Computed values

At the LAK ΔSCF on r2SCAN geometries level, an O atom (neighbours Ga at 1.86 Å (which has 3 O), Ga at 1.88 Å (5 O), Zn at 1.92 Å (5 O); 2.76 Å from the defect) at an O vacancy holding one H (charge -1; as H on metal; the missing O was bonded to 1 In, 2 Ga and 1 Zn; nearest metals Ga at 1.5 Å, Zn at 1.7 Å, In at 2.4 Å, Ga at 2.5 Å and Ga at 2.9 Å) in amorphous InGaZnO4 (remark: not checked against measurements; a learned potential made the glass; it may ionize in a larger cell; metals trap two of the electrons, and in HSE06 such forms are almost never as stable as charge +1; without the cell's charged background, about 0.2 eV higher per unit of positive charge) shows an oxygen 1s core-level binding energy minus its mean value in the film without defects of -0.20 eV.